Calculated properties

Crystal, System, Method, Remark, Oxygen-17 quadrupolar coupling C_Q [MHz]
amorphous InGaZnO4, "O atom (bonded to 1 Ga and 3 Zn; 2.98 Å from the defect) at an O vacancy holding two H (charge 0; as two H on metals; the missing O was bonded to 3 In and 1 Zn; nearest metals Zn at 1.9 Å, In at 2.2 Å, In at 2.2 Å, In at 2.3 Å and Zn at 3.0 Å)", LAK on r²SCAN geometries, "such values missed their lab check; a learned potential made the glass; the sign means little, as η is near 1", -1.98